cubic Mo (space group Im-3m), free-standing (110) slab, 0.67 nm thick,, 3 atomic planes, ordered array of 7.1 F adatoms per nm² on the upper surface / PBEsol on rescaled r²SCAN geometries / electronic density of states D(EF) per atom of the conducting material: 0.688 states/(eV atom)
the aqueous equilibrium [Ni(H2O)6]²⁺ + H2P2O7²⁻ ⇌ [Ni(H2P2O7)(H2O)5] + H2O, ligand, in any protonation state: pyrophosphate / r²SCAN-D4/SMD//B3LYP-D4 with no outer waters (remark: the same calculation in ωB97M-V/SMD missed its lab check; the method's mean absolute error on like measurements is 8.8 log units) / lg K for complex formation at 25 °C: 12.7
cubic W (space group Im-3m), off-center B on the W site / r²SCAN + defect scattering theory (remark: spin-orbit coupling would change it) / dilute-limit defect resistivity per at.%: 10.6 μΩ cm per at.%
amorphous C96H54 (a-C:H, [H] = 36 at.%), one N2 molecule, lowest-energy solute site in one amorphous cell, centred 2.69 Å from the nearest atom of the solute-free host, minimum solute–host separation r(N–H) = 2.62 Å / r²SCAN on r²SCAN+rVV10 geometries (remark: not checked against measurements; the glass is a bond-switching model; for the intact gas, which may also react with the glass) / energy of solution from the gas phase (negative if energetically favourable): -0.04 eV
gas-phase dissociative electron attachment e⁻ + Mo(NtBu)2Me2 → Mo(NtBu)Me2 + NtBu⁻ / PBE0-D3(BJ)//ωB97X-D3(BJ) (remark: not checked against measurements; the double hybrid and the other functionals disagree) / 0 K thermochemical limit for the reaction: 4.74 eV
GaN, Cl(N), Δμi = 0 for all elements, relative to the elemental phases / HSE (remark: not checked against measurements) / formation energy with the Fermi level at midgap: 1.39 eV / most stable charge state with the Fermi level at midgap: 2 e / formation energy E_f of the defect with charge +2 for a Fermi level at the top of the valence band: -1.83 eV
the gas-phase ion-pair formation e⁻ + GeF3Cl → GeF2Cl⁺ + F⁻ + e⁻ / PBE0-D3(BJ)//ωB97X-D3(BJ) (remark: not checked against measurements) / 0 K thermochemical limit for the reaction: 11.27 eV
slab model of the tetragonal ZrO2 (101) surface (P42/nmc, free-standing, 6 cation layers), indices based on a 3.6 × 3.6 × 5.2 Å unit cell, no adsorbates, 1 Sr_Zr + 1 V_O per 45 Å² cell, dopants at the slab center / r²SCAN+rVV10 (remark: not checked against measurements; the doped film is only metastable) / solution energy with chemical potentials set by B1 SrO and m-ZrO2: 0.267 eV per Sr / abs. change in face-to-face E_vac offset (doped vs. undoped): 0.15 eV
4H-SiC (space group P63mc), interstitial Ir, net spin 1 μB at charge 0 and 0 μB at charge -1 / r²SCAN (remark: from an extrapolated curve; such barriers missed their lab check, and real ones can be far lower) / classical hole capture barrier at charge -1 from the configuration coordinate diagram: 1.30 eV
(0001) surface of β-Si3N4 with 6.0 OH and 6.0 NH groups per square nanometre, reaction O-H* + Ru(EtCp)(NC4H4) → O-Ru(EtCp)* + pyrrole (Ru(EtCp)(NC4H4) = (ethylcyclopentadienyl)(pyrrolyl)ruthenium), 1.50 nm² supercell, gas pressure 10 Pa / transition-state theory on r²SCAN+rVV10 (remark: this method missed its lab check on sticking probabilities; the slab has a lower form) / log10 of the site-normalised net rate (s⁻¹) at 150 °C, parallel reactions not considered: -7.6 / log10 of the site-normalised net rate (s⁻¹) at 250 °C, parallel reactions not considered: -5.4 / log10 of the site-normalised net rate (s⁻¹) at 350 °C, parallel reactions not considered: -4.0 / log10 of the site-normalised net rate (s⁻¹) at 450 °C, parallel reactions not considered: -3.1
cubic Nb (space group Im-3m), unsupported nanowire of diameter 0.99 nm with its axis along [111], made, 12 atoms per unit cell / r²SCAN (remark: the relaxation wasn't fully converged; magnetic here, unlike the bulk, perhaps spuriously) / average bond length change upon relaxation from the ideal cut: -2.7 % / maximum internuclear distance across the wire: 7.7 Å
an isolated pair of neutral Na and Ga atoms, lowest electronic state found, relative to the separate atoms / scalar-relativistic r²SCAN (remark: not checked against measurements) / two-body interaction energy at 1.6 Å separation: 5.443 eV / two-body interaction energy at 1.8 Å separation: 2.760 eV / two-body interaction energy at 2 Å separation: 1.265 eV / two-body interaction energy at 2.2 Å separation: 0.271 eV / two-body interaction energy at 2.4 Å separation: -0.273 eV / two-body interaction energy at 2.6 Å separation: -0.543 eV